Computed values

crystal  symmetry  system  method  remark  result  experiment
BC8 carbon  -  (110) in-plane biaxial strain of +2.4%, no out-of-plane cell relaxation  rSCAN  -  hole mass (harmonic mean over directions) 0.468 m_e  C (diamond, Fd-3m): hole mass = 1.1 m_e (single crystal, 1e+16 carriers per cm³, 300 K, type IIb, p-type, optical)
ordered Sn0.25Ge0.75Se  -  sheet, both in-plane lattice constants changed by +0.8%  DFT-PBE  -  hole mass (harmonic mean over directions) 0.251 m_e; energy relative to the unstrained cell 0.741 meV/atom; mean in-plane stress, positive in tension 0.381 N/m  -
TiFeBiPbO6  Imm2, orthorhombic  +1% (001) biaxial strain  DFT (r2SCAN)  -  hole mass (harmonic mean over directions) 0.554 m_e; largest spin moment on one atom 4.026 μB; energy relative to the unstrained cell 1.339 meV/atom; mean in-plane stress, positive in tension 1.615 GPa  -
titanium(IV) chloride  P2/c, monoclinic  -  GLLB-SC  doubtful  hole mass (harmonic mean over directions) 1.455 m_e  -
SiGe2N4  P2_1/m, monoclinic  +2% (010) biaxial strain  DFT-PBEsol  doubtful  hole mass (harmonic mean over directions) 4.180 m_e  -
Cd3ZnS2Se2  P3m1  -  mBJ  -  hole mass (harmonic mean over directions) 0.551 m_e  -
titanium orthosilicate  P-42_1m, tetragonal  -  DFT-PBE  -  hole mass (harmonic mean over directions) 1.963 m_e  -
potassium hexachlorostannate  P2_1/c, monoclinic  -  DFT (r2SCAN)  doubtful  hole mass (harmonic mean over directions) 3.301 m_e  -
indium gallium aluminum oxide In2GaAlO6  R3, rhombohedral  under 6 GPa pressure  PBE+D3  -  hole mass (harmonic mean over directions) 1.967 m_e  -
ordered Sn0.5Ge0.5O2  Pmn2_1, orthorhombic  -  mBJ  -  hole mass (harmonic mean over directions) 1.846 m_e  -
cadmium sulphide  P6_3mc, hexagonal  -  DFT-PBEsol  -  hole mass (harmonic mean over directions) 0.285 m_e  CdS (wurtzite, zincblende): hole mass = 0.8 m_e (300 K)
ordered Ge0.5Si0.5O2  P-3m1, trigonal  -  BLYP  -  hole mass (harmonic mean over directions) 1.880 m_e  -
KO3Br  R3m, rhombohedral  +4.5% [0001]/[11-20] shear strain  DFT (LDA)  -  hole mass (harmonic mean over directions) 0.777 m_e; energy relative to the unstrained cell 2.593 meV/atom; shear stress 1.238 GPa  -
Cd2SO4  P2/c, monoclinic  -  DFT-PBE  -  hole mass (harmonic mean over directions) 0.599 m_e  -
HfSnSi2O8  I-4m2  -  DFT-PBEsol  -  hole mass (harmonic mean over directions) 2.275 m_e  -
ordered W0.5Mo0.5S2  Pm, monoclinic  +0.75% (001) biaxial strain  DFT (r2SCAN)  -  hole mass (harmonic mean over directions) 0.609 m_e  -
AgLi5O2S  P4/mmm, tetragonal  [100] axis strained uniaxially by +1.5%  optB88-vdW  doubtful  hole mass (harmonic mean over directions) 1.199 m_e  -
HfTiO4  Pmn21  +3% uniaxial strain along [010], other dimensions held  DFT-PBEsol  doubtful  hole mass (harmonic mean over directions) 3.810 m_e  -
CuHFCl  R3m, rhombohedral  +1% (0001) biaxial strain  r2SCAN+D4  doubtful  hole mass (harmonic mean over directions) 0.956 m_e  -
lanthanum yttrium oxide La4Y2O9  R3, rhombohedral  -  DFT (r2SCAN)  doubtful  hole mass (harmonic mean over directions) 1.337 m_e  -
Cd7ZnS8  P3m1  +1.6% biaxial strain in the (11-20) plane  DFT-PBEsol  -  hole mass (harmonic mean over directions) 0.334 m_e; energy relative to the unstrained cell 3.149 meV/atom; mean in-plane stress, positive in tension 1.436 GPa  -
ordered W0.5Mo0.5Se2  P-6m2, hexagonal  +1.5% (0001) biaxial strain  PBE+D3(BJ)  -  hole mass (harmonic mean over directions) 0.799 m_e; energy relative to the unstrained cell 5.920 meV/atom; mean in-plane stress, positive in tension 3.219 GPa  -
scandium gallium oxide ScGa3O6  R3, rhombohedral  -  DFT (LDA)  -  hole mass (harmonic mean over directions) 1.820 m_e  -
Al2In2S3Se  Pm, monoclinic  (010) in-plane biaxial strain of +1.5%, no out-of-plane cell relaxation  DFT-PBEsol  -  hole mass (harmonic mean over directions) 0.574 m_e; energy relative to the unstrained cell 3.073 meV/atom; mean in-plane stress, positive in tension 1.463 GPa  -
CdSb2TiS6  R3  -  PBEsol+U  -  hole mass (harmonic mean over directions) 0.595 m_e  -
lithium gold chloride LiAuCl2  P3m1, trigonal  -  WC+SOC  -  hole mass (harmonic mean over directions) 3.545 m_e  -
barium bismuth niobium oxide Ba2BiNbO6  Pmm2, orthorhombic  -  DFT-PBE  doubtful  hole mass (harmonic mean over directions) 0.927 m_e  -
tin cadmium oxide SnCdO2  P4mm, tetragonal  -  DFT (r2SCAN)  -  hole mass (harmonic mean over directions) 0.786 m_e  -
rutile germania  -  [100] axis strained uniaxially by -0.8%  GLLB-SC  -  hole mass (harmonic mean over directions) 1.637 m_e  -
gallium aluminum phosphide Ga2AlP3  P3m1, trigonal  +2.4% [11-20]/[1-100] shear strain  DFT-PBE  -  hole mass (harmonic mean over directions) 0.252 m_e; energy relative to the unstrained cell 2.020 meV/atom; shear stress 1.296 GPa  -
calcium lead zirconium oxide CaPbZr2O6  Amm2, orthorhombic  -  DFT-PBE  -  hole mass (harmonic mean over directions) 0.720 m_e  -
GaAl2Sb3  Imm2  -  mBJ  -  hole mass (harmonic mean over directions) 0.193 m_e  -